1. Si0.5Ge0.5(100), with OH on each dimer's Si and H on its Ge, on alternate sides of the row, reaction MoO2Cl2 → MoOCl2(H)* + O* (in which the surface's Si-Ge bond parts, with what it took from the surface in brackets, with further changes of bonds), 1.22 nm² cell: HSE06-D3(BJ)//r²SCAN+rVV10 with a ωB97M-V cluster correction (remark: not checked against measurements; one random arrangement of the alloy; other bonds change too) reaction energy (from the separated reactants to the adsorbed products) -2.18 eV
2. bare Ru(0001), reaction C8H18O3P* + H2O → OctPO3H2 + OH* at a full inhibitor layer of octylphosphonic acid (bound by OctPO3H2 → PC8H18O3* + ½ H2; 5.7 per nm²), 1.57 nm² cell: r²SCAN+rVV10 (remark: this method missed its lab check on layers' densities and losses; other bonds change too; the gaseous product is hardly bound there) reaction energy (from the separated reactants to the adsorbed products) 2.67 eV
3. amorphous SiO2 with 4.1 OH per nm², reaction Co(CO)3(NO) → Co(CO)2(NO)* + CO, 1.45 nm² cell: HSE06-D3(BJ)//r²SCAN+rVV10 (remark: not checked against measurements; its electronic state is in doubt; one patch of a glass that a learned potential made; the slab has a lower form) reaction energy (from the separated reactants to the adsorbed products) 0.53 eV, reaction energy (from the separated reactants to the separated products) 0.65 eV, desorption energy of the gaseous product 0.12 eV
4. hydroxylated monoclinic HfO₂(1̄11) surface with 2.3 terminal and 2.3 bridging OH groups per nm², reaction O-H* + HfCp(NMe2)3 → O-Hf(C5H5)(NMe2)2* + HNMe2 (HfCp(NMe2)3 = (cyclopentadienyl)tris(dimethylamido)hafnium), cell footprint 1.31 nm²: rev-vdW-DF2//r²SCAN+rVV10 (remark: not checked against measurements) reaction energy (from the separated reactants to the adsorbed products) -1.37 eV, reaction energy (from the separated reactants to the separated products) -0.71 eV, desorption energy of the gaseous product 0.66 eV
5. bare c-TaN(100) (distorted), reaction SiMe3(NMe2) → C5H14NSi* + H* (by C-H scission, on the surface's metal atoms; SiMe3(NMe2) = (dimethylamino)trimethylsilane), cell footprint 1.54 nm²: rev-vdW-DF2//r²SCAN+rVV10 (remark: not checked against measurements; a structure isn't fully relaxed; its electronic state is in doubt; the ideal slab's distortion is peculiar to this cell) reaction energy (from the separated reactants to the adsorbed products) -2.15 eV
6. bare TiN(100) surface, reaction [C4H10N]* + MoO2Cl2 → Cl* + [C4H10N]MoO2Cl* at a full inhibitor layer of butylamine (bound by BuNH2 → C4H10N* + ½ H2; 5.6 per nm²), less one molecule per cell,, cell footprint 1.78 nm²: optB88-vdW//r²SCAN+rVV10 (remark: not checked against measurements; in the adsorbed product the ligand only bridges to the surface) reaction energy (from the separated reactants to the adsorbed products) -4.34 eV
7. bare Ir(111) slab, reaction [C5H14NSi]* + MoO2Cl2 → Cl* + [C5H14NSi]MoO2Cl* at a full inhibitor layer of (dimethylamino)trimethylsilane (bound by SiMe3(NMe2) → SiC5H14N* + ½ H2; 1.9 per nm²), cell footprint 1.59 nm²: optB88-vdW//r²SCAN+rVV10 (remark: not checked against measurements) reaction energy (from the separated reactants to the adsorbed products) -0.10 eV
8. β-Si3N4(0001) with 6.0 OH and 6.0 NH per nm², carrying the product of O-H* + Ru(cymene)(chd) → O-Ru(cymene)(chd·H)*, reaction Ru(cymene)(chd·H)* + H2 → Ru(chd·H)(H2)* + cymene, 1.50 nm² cell: HSE06-D3(BJ)//r²SCAN+rVV10 (remark: not checked against measurements; the slab has a lower form) reaction energy (from the separated reactants to the separated products) 0.99 eV
9. amorphous Al₂O₃ with 7.2 OH per 100 Å² of surface, reaction [C6H5N]H* + ZnEt2 → [C6H5N]ZnEt* + C2H6 (ZnEt2 = diethylzinc) at a full inhibitor layer of aniline (bound by aniline + OH* → C6H6N* + H2O; 4.5 per nm²), less one molecule per cell,, cell footprint 1.11 nm²: rev-vdW-DF2//r²SCAN+rVV10 (remark: not checked against measurements; one patch of a glass that a learned potential made; the slab has a lower form) reaction energy (from the separated reactants to the adsorbed products) -0.77 eV
10. model native oxide of Mo: a-MoO₃, 4.1 OH nm⁻², reaction Ru(EtCp)2 → C14H17Ru* + H* (by C-H scission; Ru(EtCp)2 = bis(ethylcyclopentadienyl)ruthenium) at a full inhibitor layer of butylphosphonic acid (bound by BuPO3H2 + OH* → PC4H10O3* + H2O; 3.4 per nm²), less one molecule per cell,, cell footprint 1.46 nm²: r²SCAN+rVV10 (remark: not checked against measurements; its electronic state is in doubt; may be too low, as electrons probably enter the slab's coarsely sampled conduction band; one patch of a glass that a learned potential made; the reference layer relaxed to a lower form) reaction energy (from the separated reactants to the adsorbed products) 0.04 eV
11. w-CoO(0001) with a bridging OH density of 5.7 × 10¹⁴ cm⁻² (Co native oxide model), reaction [C4H9O3P]H* + MoO2Cl2 → [C4H9O3P]MoOCl2(OH)* at a full inhibitor layer of butylphosphonic acid (bound by BuPO3H2 → PC4H10O3* + H*; 2.8 per nm²), cell footprint 1.40 nm²: HSE06-D3(BJ)//r²SCAN+rVV10 (remark: not checked against measurements; a chelated product may be lower; its electronic state is in doubt) reaction energy (from the separated reactants to the adsorbed products) -0.51 eV
12. amorphous WO₃ slab with a surface OH density of 4.1 per nm², modeling the native oxide on tungsten, reaction Mo(MeCp)(CO)2(NO) → Mo(CO)2(NO)* + MeCp* (Mo(MeCp)(CO)2(NO) = dicarbonyl(methylcyclopentadienyl)(nitrosyl)molybdenum), cell footprint 1.46 nm²: rev-vdW-DF2//r²SCAN+rVV10 (remark: not checked against measurements; one patch of a glass that a learned potential made) reaction energy (from the separated reactants to the adsorbed products) 0.47 eV
13. bare Cu(111), reaction SiH3(NSi2H6) → SiH2(NSi2H6)* + H* at a full inhibitor layer of aniline (bound by aniline → C6H6N* + ½ H2; 5.4 per nm²), less one molecule per cell,, 1.48 nm² cell: r²SCAN+rVV10 (remark: not checked against measurements) reaction energy (from the separated reactants to the adsorbed products) -0.46 eV
14. bare NiAl(110), reaction MoOCl4 → MoOCl3* + Cl*, 0.92 nm² cell: RPBE//r²SCAN+rVV10 (remark: not checked against measurements) reaction energy (from the separated reactants to the adsorbed products) -1.29 eV
15. 2×1-reconstructed Ge(100) with both atoms of each dimer terminated by one H apiece, reaction Ge-H* + RuO4 → Ge-(RuO4·H)*, cell footprint 1.28 nm²: r²SCAN+rVV10 (remark: not checked against measurements) reaction energy (from the separated reactants to the adsorbed products, with the surface annealed) -2.65 eV
16. bare Co(0001) slab, reaction MoCl5 → MoCl4* + Cl* at a full inhibitor layer of butanal (bound by butanal → C4H7O* + ½ H2; 6.1 per nm²), less one molecule per cell,, cell footprint 1.47 nm²: optB88-vdW//r²SCAN+rVV10 (remark: not checked against measurements; its electronic state is in doubt; the inhibitors move aside, over an unknown barrier; the reference layer relaxed to a lower form) reaction energy (from the separated reactants to the adsorbed products) -1.23 eV
17. bare W(110) slab, reaction [C6H5O]* + Hf(NMe2)4 → NMe2* + [C6H5O]Hf(NMe2)3* (Hf(NMe2)4 = tetrakis(dimethylamido)hafnium) at a full inhibitor layer of phenol (bound by phenol → C6H5O* + ½ H2; 2.7 per nm²), cell footprint 1.48 nm²: optB88-vdW//r²SCAN+rVV10 (remark: not checked against measurements) reaction energy (from the separated reactants to the adsorbed products) -0.48 eV
18. bare Mo(110), reaction MoF6 → MoF4* + F* + F* at a full inhibitor layer of (dimethylamino)trimethylsilane (bound by SiMe3(NMe2) → SiC5H14N* + ½ H2; 2.0 per nm²), less one molecule per cell,, 1.54 nm² cell: optB88-vdW//r²SCAN+rVV10 (remark: not checked against measurements; other bonds change too) reaction energy (from the separated reactants to the adsorbed products) -5.44 eV
19. ZnO(0001) (wurtzite, hydroxylated, bridging OH 5.6/nm²), reaction HfCl4 → HfCl3* + Cl* at a full inhibitor layer of aniline (bound by aniline + OH* → C6H6N* + H2O; 4.9 per nm²), less one molecule per cell,, cell footprint 1.44 nm²: r²SCAN+rVV10 (remark: not checked against measurements; a product has no bond to the surface, and might desorb; a surface atom is drawn up, over an unknown barrier; other bonds change too; the polar slab has an unscreened field) reaction energy (from the separated reactants to the adsorbed products) -1.38 eV
20. (110) face of silicon in which every outermost atom carries one hydrogen atom, reaction MoOCl4 → MoOCl3* + Cl* (opening one of the surface's Si-Si bonds), cell footprint 1.25 nm²: rev-vdW-DF2//r²SCAN+rVV10 (remark: not checked against measurements; a structure isn't fully relaxed; the path runs on past a lower product) reaction energy (from the separated reactants to the adsorbed products) 0.42 eV
21. hexagonal La₂O₃(0001) surface with a hydroxyl density of 10.0 OH/nm², reaction MoCl5 → MoCl4* + Cl* at a full inhibitor layer of aniline (bound by aniline + OH* → C6H6N* + H2O; 3.3 per nm²), less one molecule per cell,, cell footprint 1.20 nm²: HSE06-D3(BJ)//r²SCAN+rVV10 (remark: not checked against measurements; a product has no bond to the surface, and might desorb; a surface atom is drawn up, over an unknown barrier; other bonds change too; the slab has a lower form; the surface has many forms, and lower ones may exist) reaction energy (from the separated reactants to the adsorbed products) -4.09 eV